Simulation summary

| Compound | Space group | Case | Method | Remark | Result |
|---|---|---|---|---|---|
| palladium(II) selenite (PdSeO3) | P21/m | (001) in-plane biaxial strain of -1.6% | rVV10 | - | strain energy 0.528 meV/atom; mean in-plane normal stress in the tension-positive convention -0.355 GPa |
| Li3N | Pm-3m | +3% uniaxial strain along [001] | PET-MAD-S 1.6+D3(BJ) (machine-learned potential) | - | strain energy 4.450 meV/atom; σ_uniaxial (tensile > 0) 3.222 GPa |
| Fr5CuO2Po | P4/mmm | uniaxial [110] strain of +1.5% | r²SCAN+rVV10 | - | strain energy 0.606 meV/atom; σ_uniaxial (tensile > 0) 0.314 GPa |
| CdInAsS | R3m | uniaxial [0001] strain of -0.75% | PBEsol | - | strain energy 0.495 meV/atom; σ_uniaxial (tensile > 0) -0.587 GPa |
| In3GaP3As | Pm | (001) in-plane biaxial strain of -2.25% | PET-OMAD-S+D3(BJ) (machine-learned potential) | - | strain energy 9.638 meV/atom; mean in-plane normal stress in the tension-positive convention -2.880 GPa |
| AuPS2 | Pm | -1% biaxial strain in the (100) plane | r²SCAN+D4 | - | strain energy 1.780 meV/atom; mean in-plane normal stress in the tension-positive convention -1.304 GPa |
| B1 cadmium monosulfide | - | (001) in-plane biaxial strain of +2% | PBEsol | - | strain energy 6.691 meV/atom; mean in-plane normal stress in the tension-positive convention 2.721 GPa |
| Si7C | P-4m2 | ε_biax = -2.4% in the (110) plane, all other strains zero | PET-OMAD-S (machine-learned potential) | - | strain energy 15.37 meV/atom; mean in-plane normal stress in the tension-positive convention -6.313 GPa |
| 10H-zinc monosulfide | P63mc | ε_biax = -2.4% in the (0001) plane, all other strains zero | Stillinger-Weber (force field) | - | strain energy 16.66 meV/atom; mean in-plane normal stress in the tension-positive convention -6.819 GPa |
| MnCo3Ga4 | P4/mmm | +2% uniaxial strain along [001] | PET-OMat-S (machine-learned potential) | doubtful: it relaxed to a cell whose proportions differ from the given one's by over 8% | strain energy 1.108 meV/atom; σ_uniaxial (tensile > 0) 1.500 GPa |
| Pb4SnSe2Te3 | R3m | (0001) in-plane biaxial strain of -3% | PBEsol | - | strain energy 11.76 meV/atom; mean in-plane normal stress in the tension-positive convention -2.052 GPa |
| monoclinic hafnium(IV) oxide | - | shear strain of +4.5% between the [100] and [010] directions | PET-OMat-S (machine-learned potential) | - | strain energy 9.544 meV/atom; stress in shear 5.805 GPa |
| NaIrTe2 | P63/mmc | +0.75% biaxial strain in the (0001) plane | MS1 | - | strain energy 1.110 meV/atom; mean in-plane normal stress in the tension-positive convention 0.974 GPa |
| MgO2 | Pa-3 | +3% uniaxial strain along [001], other dimensions held | r²SCAN | - | strain energy 6.555 meV/atom; σ_uniaxial (tensile > 0) 7.130 GPa |
| Hg2Zn4TeSSe4 | C2 | shear strain of +2.4% between the [100] and [010] directions | r²SCAN | - | strain energy 1.404 meV/atom; stress in shear 0.745 GPa |
| GaAl3As3Sb | P3m1 | (0001) in-plane biaxial strain of +2.4% | PET-MAD-S 1.6 (machine-learned potential) | - | strain energy 12.01 meV/atom; mean in-plane normal stress in the tension-positive convention 3.166 GPa |
| AuAgCl6 | R-3 | (0001) in-plane biaxial strain of -0.5% | LDA | - | strain energy 0.163 meV/atom; mean in-plane normal stress in the tension-positive convention -0.260 GPa |
| NaCl-type magnesium selenide | - | (110) in-plane biaxial strain of +3% | r²SCAN | - | strain energy 15.77 meV/atom; mean in-plane normal stress in the tension-positive convention 3.996 GPa |
| Cu3Sn | P63/mmc | (11-20) in-plane biaxial strain of +1.5% | r²SCAN | - | strain energy 2.586 meV/atom; mean in-plane normal stress in the tension-positive convention 2.045 GPa |
| Na2BeGeSe3S | P1 | (001) in-plane biaxial strain of +1.5% | PBEsol | - | strain energy 2.278 meV/atom; mean in-plane normal stress in the tension-positive convention 1.061 GPa |
| MgHg3S2Te2 | Pm | ε_biax = +1.6% in the (001) plane, all other strains zero | PBEsol | - | strain energy 4.574 meV/atom; mean in-plane normal stress in the tension-positive convention 1.516 GPa |
| CaC2-type barium dioxide | - | ε_biax = -4.5% in the (110) plane, all other strains zero | r²SCAN | - | strain energy 49.96 meV/atom; mean in-plane normal stress in the tension-positive convention -11.80 GPa |
| tetragonal strontium titanium trioxide | - | +2% strain along [100], no Poisson relaxation | r²SCAN | - | strain energy 4.786 meV/atom; σ_uniaxial (tensile > 0) 6.379 GPa |
| ordered Sn0.5Ge0.25Si0.25 | R3m | ε_biax = +3% in the (0001) plane, all other strains zero | PET-OMAD-S (machine-learned potential) | - | strain energy 19.07 meV/atom; mean in-plane normal stress in the tension-positive convention 3.388 GPa |
| Mg2AsP7 | P1 | +1% biaxial strain in the (001) plane | LDA | - | strain energy 1.388 meV/atom; mean in-plane normal stress in the tension-positive convention 1.113 GPa |
| fluorite-type strontium dichloride | Fm-3m | uniaxial [110] strain of -2.4% | rVV10 | - | strain energy 1.585 meV/atom; σ_uniaxial (tensile > 0) -0.734 GPa |
| LiCu3TiTe4 | P-43m | (111) in-plane biaxial strain of +4.5% | PET-MAD-S 1.6 (machine-learned potential) | - | strain energy 18.95 meV/atom; mean in-plane normal stress in the tension-positive convention 2.698 GPa |
| FeGa2Te4 | P-42m | -2.4% uniaxial strain along [001] | PET-OMat-S (machine-learned potential) | not the ground state | strain energy 1.227 meV/atom; σ_uniaxial (tensile > 0) -0.507 GPa |
| zinc aluminum selenide (ZnAl2Se4) | P-42m | +1.5% strain along [110], no Poisson relaxation | PBEsol | - | strain energy 1.538 meV/atom; σ_uniaxial (tensile > 0) 1.468 GPa |
| h-magnesium monoxide | P63/mmc | (11-20) in-plane biaxial strain of -0.75% | MACE-MPA-0 (machine-learned potential) | - | strain energy 0.649 meV/atom; mean in-plane normal stress in the tension-positive convention -1.232 GPa |
| Cu2CaGeTe4 | I-42m | (100) in-plane biaxial strain of -0.8% | r²SCAN | - | strain energy 0.434 meV/atom; mean in-plane normal stress in the tension-positive convention -0.284 GPa |
| SnBi2Se2Te2 | R3m | ε_biax = +1.6% in the (0001) plane, all other strains zero | rVV10 | - | strain energy 4.741 meV/atom; mean in-plane normal stress in the tension-positive convention 1.407 GPa |